First-principles data

Within r2SCAN+rVV10, a short-circuited Ru(0001)/Hf0.5Zr0.5O2(111)/Ru(0001) capacitor with a polar Pca2_1 film (6 cation planes thick, ordered alloy, hcp Ru strained to fit the film, abrupt single-domain model, polarization counted from cubic fluorite, with In in place of all the outermost cations and 1/2 O removed for each outermost cation at its top interface, polarized toward the top interface, at the interface that the polarization points away from) (remark: not checked against measurements) is found to have an areal number density of film Hf to electrode Ru contacts of 15.5 per nm², a minimum distance between Hf in the film and Ru in the electrode of 3.01 Å and a ⟨d⟩ of Hf(film)–Ru(electrode) contacts of 3.44 Å.